crystal	symmetry	theory	real part of the dielectric constant at a wavelength of 633 nm	ε″(633 nm)
Sr-Ag-Au-Al compound Sr2Ag3AuAl4	P-4m2	DFT (r2SCAN)	-13	14
Y2Cu3InGa4	P-4m2	DFT (r2SCAN)	0.91	17
La-Y-Ni-Al compound LaY2Ni4Al2	C2/m	DFT (r2SCAN)	-4.7	17
ScPd2Sb	Fm-3m	DFT (r2SCAN)	-7.9	22
silver indium antimonide Ag6InSb	P4/mmm	DFT (r2SCAN)	-12	14
Hf-Rh-Ir compound Hf2Rh5Ir	Pbam	DFT (r2SCAN)	-11	22
niobium palladium silicide Nb5Pd4Si4	I4/m	DFT (r2SCAN)	0.69	21
FeBe5	F-43m	DFT (r2SCAN)	2.1	17
La5SbSe4	Immm	r2SCAN+rVV10	2.2	3.4
Sr-Pd-Ga compound Sr3Pd3Ga2	Cmcm	DFT (r2SCAN)	-7.2	13
Ni-Ru-Ga compound Ni9RuGa2	P4/mmm	DFT (r2SCAN)	-15	28
hafnium iridium germanide Hf4Ir7Ge6	Im-3m	DFT (r2SCAN)	20	16